At the BEEF-vdW level, a neutral Al monovacancy (V_Al) in ordered In0.6Al0.4As (C2/m, monoclinic) (30-atom cell, μ_i = μ_i(pure element)) (remark: doubtful: it includes the strain energy of another functional's geometry) shows a formation energy of 1.60 eV.

According to PBEsol, the (11-20) surface of CsRbO (R3m) (8.2 Å film) has an ionization potential of 2.08 eV.

At the MACE-MPA-0 (machine-learned potential) level, LaCuIn (P-62m, hexagonal) shows a shear modulus (Hill average) of 26.96 GPa, a Young's modulus (Hill average) of 69.43 GPa, an elastic constant C11 of 90.10 GPa, an elastic constant C12 of 28.94 GPa, an elastic constant C13 of 46.91 GPa and an elastic constant C33 of 65.56 GPa.

According to PBEsol, the (110) face of Ti5RuFe4 (P4/mmm, tetragonal) (thickness t = 4.2 Å) has a density of states within about 0.2 eV of the Fermi level of 1.217 states/eV per atom.

At the PBEsol level, a thin (001)-oriented layer of CuSn2 (approx. thickness 12 Å, Sb instead of the outermost Sn) shows a mean distance to the nearest neighbour of 2.650 Å, a height between the outermost atoms of 9.844 Å and a distance from a replaced site to the nearest atom of the rest of the film of 2.613 Å.

According to r2SCAN, KNaAuAsO4 (I-4, tetragonal) (remark: doubtful: the cell and its end members may not have kept one structure) has an energy of mixing from KNa2AsO4 and KAu2AsO4 in the I-42m structure of 1.116 meV/atom.

According to r2SCAN, a substitutional Bi impurity at the Cu site (Bi_Cu) in wurtzite-stannite Cu2HgSiSe4 (1 out of 8) has a lattice constant a of 8.052 Å, a lattice constant b of 6.939 Å, a lattice constant c of 6.718 Å and a change in volume per atom of 4.119 %.

At the HSE06+D3 level, a 2D slab of TiSn4Se10 (C2/m, monoclinic) (layer count 1) shows a theoretical smallest direct gap of 1.393 eV.

According to BEEF-vdW, Au substituting for Ni in Co5NiS8 (F-43m) (1 in 4) has a density of states within about 0.4 eV of the Fermi level of 0.678 states/eV per atom.

At the PET-MAD-S 1.6 (machine-learned potential) level, BaScAuSe3 (P21/m) shows a shear modulus (Hill average) of 25.05 GPa, a Young's modulus (Hill average) of 64.02 GPa, a highest zone-centre vibration of the computed cell of 249.7 cm⁻¹, a Poisson's ratio (Hill average) of 0.278, a longitudinal speed of sound in a polycrystal of 3.522 km/s and a transverse speed of sound in a polycrystal of 1.954 km/s.

At the r2SCAN level, a (110) film of Sc4RhGa3 (about 9 Å thick, with Sn for the outermost Ga) shows a theoretical band gap of 0.00 eV.

At the PBEsol level, the (010) face of BaIrO5 (P-1, triclinic) (thickness t = 11.6 Å) shows a work function of 5.08 eV.

According to rVV10, Sc2Bi2Sb2Te9 (Cm) has a formation energy of -0.49 eV per atom.

At the PET-OMat-S (machine-learned potential) level, a neutral Ga monovacancy (V_Ga) (next to 2 Ga) in Ca3Ga3Si (P-1, triclinic) (28-atom cell, μ_i = μ_i(pure element)) shows a formation energy of 1.24 eV.

According to LDA, Ti4GaGe7 (C2, monoclinic) has a density of states within about 0.4 eV of the Fermi level of 0.299 states/eV per atom.

According to HSE06, a substitutional Ta impurity at the Zn site (Ta_Zn) in ilmenite-type ZnGeO3 (doped with 12.5% tantalum) has a theoretical widest gap near the Fermi level of 2.239 eV and a theoretical gap between filled and empty levels of 0.000 eV.

At the MS-PBEl level, Cl substituting for F (site 2 of 6) in Ag3SbF12 (P-1) (1 in 24) (remark: doubtful: it includes the strain energy of another functional's geometry) shows a substitution energy of 1.07 eV.

According to HSE06, the (110) face of Y4CN (Imma, orthorhombic) (thickness t = 5.0 Å) has a work function of 2.47 eV.

At the EAM (force field) level, the (11-20) face of Ni2CuAl5 (R3m, rhombohedral) (thickness t = 5.6 Å) shows a surface energy of 1.27 J/m².

According to r2SCAN, Cu substituting for Au in ZrAu2Ga (Fm-3m) (1 in 16) has a density of states within about 0.4 eV of the Fermi level of 0.325 states/eV per atom.

According to r²SCAN+SOC, the (110) face of Zr2AuAg (P4mm, tetragonal) (thickness t = 7.4 Å) has a work function of 4.14 eV.

At the r²SCAN+rVV10 level, the (100) face of Cd2SnO4 (C2/m, monoclinic) (thickness t = 10.0 Å) shows a surface energy of 0.89 J/m².

At the optB88-vdW level, neutral antisite Ga on the Zr sublattice (Ga_Zr) in Zr2GaSb3 (P-4m2, tetragonal) (24-atom supercell) shows a density of states within about 0.4 eV of the Fermi level of 0.507 states/eV per atom.

According to PBEsol, the (11-20) face of Cs2KI3 (P-3m1, trigonal) (thickness t = 10.5 Å) has an electron affinity of 1.70 eV.